Computed values

compound & symmetry & case & functional & remark & ionization energy [eV] \\
\hline
wurtzite SiGe & P63mc & (10-10) surface, 10.3 Å film, hydrogen-capped & PBEsol & - & 4.40 \\
3R-MoSSe & - & sheet, 2 layers & HSE06 & doubtful & 6.18 \\
rutile HfO2 & P42/mnm & (001) surface, 4.9 Å film & vdW-DF-C09 & - & 4.63 \\
monoclinic Bi2YSbS6 & Cm & sheet, 2 layers & optB86b-vdW & doubtful & 5.79 \\